Computed values

RbYTe$_2$ (P$\bar{3}$m1) was studied in MACE-MPA-0 (machine-learned potential), where its compression modulus equals 25 GPa.

Within MACE-MPA-0 (machine-learned potential), ordered Hf$_{0.5}$Ti$_{0.5}$Au (P4mm) is found to have a compression modulus of 168 GPa.

Within SevenNet-l3i5 (machine-learned potential), Zr$_4$Cu$_3$PdAl$_4$ (P2/m) is found to have a compression modulus of 122 GPa.

HgGeF$_6$ (R$\bar{3}$) was studied in r²SCAN, where its compression modulus equals 31 GPa.

Within MACE-MPA-0 (machine-learned potential), B$_3$AlP$_2$Sb$_2$ (P3m1) (remark: doubtful: it relaxed to a cell whose proportions differ from the given one's by over 8%) is found to have a compression modulus of 100 GPa.

SrInB2O6 (R-3) was studied in MACE-MPA-0 (machine-learned potential), where its compression modulus equals 88 GPa.

Within GGA-PBEsol, FeCo2PdN (P4/mmm) is found to have a compression modulus of 237 GPa.

Within GGA-PBEsol, Sn$_2$AsTe (R$\bar{3}$m) is found to have a compression modulus of 59 GPa.

Within PET-OMat-S (machine-learned potential), Al$_4$SnSiSe$_2$ (I$\bar{4}$) is found to have a compression modulus of 50 GPa.

Within EAM (force field), Ta$_4$Mo$_3$ (I4/mmm) is found to have a compression modulus of 213 GPa.

Within r²SCAN, AgInGeTe$_3$S (P1) is found to have a compression modulus of 26 GPa.

Within MACE-MPA-0 (machine-learned potential), TiCo$_7$ (Fm$\bar{3}$m) is found to have a compression modulus of 185 GPa.

NbCuAl (P6$_3$/mmc) was studied in GGA-PBEsol, where its compression modulus equals 162 GPa.

Within PET-OMAD-S (machine-learned potential), InB$_4$P$_4$Sb (Imm2) is found to have a compression modulus of 121 GPa.

Within MACE-MPA-0+D3(BJ) (machine-learned potential), Na2SiGeH6 (Pm) is found to have a compression modulus of 20 GPa.

Within rVV10, VCdBr$_4$ (C2/m) is found to have a compression modulus of 25 GPa.

TaMn$_4$Os (F$\bar{4}$3m) was studied in PET-OMat-S (machine-learned potential), where its compression modulus equals 263 GPa.

Within GGA-PBEsol, Pb$_2$CdSTe$_2$ (P$\bar{3}$m1) is found to have a compression modulus of 54 GPa.

W$_2$RuN (P$\bar{6}$m2) was studied in PET-OMat-S (machine-learned potential), where its compression modulus equals 308 GPa.

Within MACE-MPA-0 (machine-learned potential), ScAlO3 (R3c) is found to have a compression modulus of 180 GPa. Measurements on ScAlO3 (GdFeO3-type perovskite, Pnma) find a bulk modulus of 218 GPa (isothermal, from high-pressure compression).

Within GGA-PBEsol, Cs2HgGeS4 (C2) is found to have a compression modulus of 25 GPa.

Within PET-OMAD-S (machine-learned potential), Cd2MgSeTe2 (C2) is found to have a compression modulus of 46 GPa.

Within DFT-LDA, MgCaTe$_2$ (P4/mmm) is found to have a compression modulus of 48 GPa.

InAl$_2$NAs$_2$ (Cm) was studied in HSE, where its compression modulus equals 91 GPa.